rev-vdW-DF2 run on SiO2 (amorphous, surface OH: 4.1 nm⁻²), band of the antisymmetric deformation of CH3 bonded to Si (4 modes per cell) at the reacting site after the step O-H* + SiMe3(OMe) → O-SiMe2(OMe)* + CH4, 1.5 nm² cell (remark: such values missed their lab check in r2SCAN+rVV10; one small patch, and a learned potential made the glass; the product may have lower forms) finished: harmonic wavenumber (intensity-weighted mean) = 1405 cm-1